DFT results

yttrium scandate (space group P63cm) by HSE06 -> calculated band gap 4.89 eV; vs expt.: YScO3 (amorphous): band gap = 6.0 eV (film)
ZrSn2(111) surface (space group Cmcm) by r²SCAN -> work function 4.27 eV
Cu2AlBTe4 (space group I-4) by r²SCAN -> density 5.73 g/cm³, energy above competing phases 93 meV/atom, cohesive energy 3.47 eV/atom
CuAu-ordered CuGaS2 (space group P-4m2) by r2SCAN+rVV10 -> shear modulus 38 GPa, Young's modulus 101 GPa
TaIrSn(110) surface (space group F-43m) by r2SCAN+rVV10 -> work function 4.60 eV
holmium pyrogermanate(20-1) surface (space group C2/m) by r²SCAN -> surface energy 1.12 J/m2
ThGeS4 (space group I41/a), (213) surface by r2SCAN+rVV10 (remark: perhaps lowered by a distortion) -> surface energy 0.68 J/m2
Mg2HfO4(110) surface (space group P4122) by r2SCAN+rVV10 (remark: may be polar) -> surface energy 2.16 J/m2
ZrOSe (space group P213) by r2SCAN+rVV10 -> net moment 0.00 μB/atom
V4SiO6 (space group Pnma) by r2SCAN+U -> net moment 0.00 μB/atom
Ge17Se2 (space group R-3m) by PBEsol -> net moment 0.00 μB/atom
Ti2TcO6 (space group P42/mnm), (110) surface, on: cation by r2SCAN+U (remark: with the H2O split) -> adsorption energy of H2O on a metal or metalloid ion -1.84 eV, adsorption energy of CO on a metal or metalloid ion less that of H2O 0.50 eV
Li4Mg2GeSi3Te4S8 (space group P1) by r²SCAN -> density 3.11 g/cm³, energy above competing phases 60 meV/atom, cohesive energy 3.67 eV/atom
Mg3Ti4ReN8 (space group R-3m) by r²SCAN -> net moment 0.05 μB/atom
B2 ruthenium aluminide by r2SCAN+rVV10 -> net moment 0.00 μB/atom
strontium tellurite (space group P21/c) by r2SCAN+rVV10 -> net moment 0.00 μB/atom